[DFT (r2SCAN)] MoSi12As6 in R-3: max. atomic moment = 3.10 μ_B, saturation magnetization = 0.00 T, magnitude of the spin polarization at the Fermi level = 0.00 %, energy by which FM order is favored over the best competing order = -41 meV per magnetic atom
[hybrid DFT (HSE06)] NdRbTe2 in R-3m (remark: 4f levels left out): calculated min. direct gap = 2.69 eV
[r2SCAN+U] Mn5Zn3O8 in P1: density = 4.87 g/cc, energy above the lowest-energy combination of other phases = 12 meV per atom
[DFT (r2SCAN)] Be2GeS4 in I-42m: net spin moment = 0.00 μ_B/atom
[DFT (r2SCAN)] Ru2MgO6 in P42/mnm: calculated band-gap energy = 0.23 eV
[DFT (r2SCAN)] TeI2 in Pnnm: atomic volume = 42.2 Å3/atom
[r2SCAN with independent particles and HSE06's gap, at long wavelengths] UAg2K2S4 in C2/m: long-wavelength birefringence in the independent-particle approximation = 0.178, static refractive index in the independent-particle approximation = 2.23
[DFT (r2SCAN)] ZnSb2O6 (zinc antimonate) in P-31m: net spin moment = 0.00 μ_B/atom
[DFT (r2SCAN)] Ti3SnO7 in P21/m, (001) surface: surface formation energy = 0.63 J/m^2
[DFT (r2SCAN)] Ta4Ir4Rb3CsO24 in Pmm2, temperature: 300 (remark: without scattering by spins): phonon thermal conductivity κ_ph in the direction where it is highest, from the Boltzmann equation with r2SCAN at 300 K = 2.06 W/(m·K), isotropic average of the lattice thermal conductivity tensor at 300 K without isotopic disorder (phonon Boltzmann equation, r2SCAN meta-GGA) = 1.96 W/(m·K), lattice thermal conductivity along the a axis at 300 K from the Boltzmann transport equation with r2SCAN = 2.06 W/(m·K), κ_lat,b (300 K, BTE, r2SCAN) = 1.96 W/(m·K), κ_L along c at 300 K (r2SCAN-BTE) = 1.85 W/(m·K)
[hybrid DFT (HSE06)] layered perovskite neodymium dititanate (remark: 4f levels left out): calculated min. direct gap = 4.55 eV
[DFT (r2SCAN)] Al6RuGe2 in P-62m, (20-21) slab: surface formation energy = 0.96 J/m^2
[DFT (r2SCAN)] SiO2 (silica) in R32: bulk modulus B = 69 GPa; vs expt.: SiO2 (amorphous, fused quartz): bulk modulus 36.4 GPa (ultrasonic)
[r2SCAN+rVV10, from the optical spectrum] Al3Zr3C5 in P63/mmc, wavelength: 690, thickness: 10: plasma frequency of the Drude term = 3.47 eV
[r2SCAN+rVV10] OF2 (oxygen difluoride) in Aea2: shear modulus G = 4 GPa, Young's modulus E = 10 GPa
[r2SCAN+rVV10] BiAgBa2 in Cmcm: density = 5.68 g/cc, energy above the lowest-energy combination of other phases = 200 meV per atom, cohesive energy = 3.18 eV per atom, electronic density of states at the Fermi level N(E_F) = 0.48 per eV per atom